Computed values

We ran SevenNet-l3i5 (machine-learned potential) on Nb₅V₃Au₄ in P1 (remark: doubtful: it relaxed to a cell whose proportions differ from the given one's by over 8%) and found that its volume is 17.0 Å³/atom.
When ordered In₀.₅Ga₀.₅BN₂ in I-42m (+1.6% (110) biaxial strain, out-of-plane dimension fixed) is calculated with vdW-DF2, the energy relative to the unstrained cell is 7.413 meV/atom and the mean in-plane stress, positive in tension is 7.483 GPa.
When Mo2Nb2CN3 in Pmm2 is calculated with r²SCAN, the volume is 10.5 Å³/atom.
When CaGaSi in Imma is calculated with SG4, the density of states within about 0.2 eV of the Fermi level is 0.352 states/eV per atom.
We ran PBEsol on Ca₃MgAg₂ in P4/mmm and found that its phonon-limited resistivity at 300 K is 13.7 μΩ cm.
We ran PBEsol on LaPtZn₂ in R3m and found that its energy of formation is -0.61 eV/atom.
When RuRh₃Al₄ in P4/mmm is calculated with MACE-MPA-0 (machine-learned potential), the energy of formation is -1.02 eV/atom.
When Ag₂ScGaSe₂Te₂ in C2 is calculated with HSE06, the energy of formation is -0.73 eV/atom.
When NaCuC₂ in P4/mmm is calculated with LDA, the hole mass (harmonic mean over directions) is 1.631 m_e.
We ran r²SCAN on LaAuZnP2 in P3m1 and found that its volume is 20.8 Å³/atom.
When YRu2GeSi in I4mm is calculated with AM05, the density of states within about 0.2 eV of the Fermi level is 0.544 states/eV per atom.
We ran r²SCAN on Ti₂NiAg in P4/mmm and found that its resistivity from phonons at 300 K (in the basal plane) is 29.21 μΩ cm, its resistivity from phonons at 300 K (along c) is 39.95 μΩ cm, its electron-phonon coupling constant λ is 0.769 and its electrons' mean free path at 300 K is 2.507 nm.
We ran r²SCAN-L on K₃TlF₄ in Pm-3m and found that its energy of formation is -2.56 eV/atom.
When SrAl₂P₂ in R-3m is calculated with OFR2 (remark: doubtful: the gap is so narrow that the bands may be inverted), the mean electron mass is 0.36 m_e.
We ran r²SCAN on MgNbIrNi in F-43m and found that its volume is 14.8 Å³/atom.
When Nb2PtAl3 in Cmmm is calculated with HISS, the volume is 15.7 Å³/atom.
When SrIn₂S₄ in I422 is calculated with r²SCAN+D3(BJ)-ATM, the static permittivity is 11.2.
When BaTiF₆ in R-3m is calculated with GW (G0W0 from r²SCAN), the theoretical smallest direct gap is 8.672 eV.
When Cu₂HgSiSe₄ in I-42m is calculated with r²SCAN, the energy of formation is -0.36 eV/atom.
When ordered Si₀.₅Ge₀.₁Sn₀.₄ in I-4m2 (4 GPa) is calculated with r²SCAN, the theoretical smallest direct gap is 0.429 eV.
We ran SOGGA11 on Ti4Ni4In2BiSb in I-4 (-0.5% biaxial strain in the (001) plane) and found that its volume is 18.5 Å³/atom.
When K2AlGaS4 in C2 is calculated with r²SCAN+D3(BJ) (remark: doubtful: it includes the strain energy of another functional's geometry), the energy of formation is -1.40 eV/atom.
We ran MEAM (force field) on D03 Fe₃Al ((001) biaxial strain, ε = +1%) (remark: without LO-TO splitting) and found that its top optical phonon is 341 cm-1.
When Rb₂AgRhH₆ in P-3m1 ((0001) biaxial strain, ε = -3%) is calculated with mBEEF, the theoretical smallest direct gap is 2.971 eV.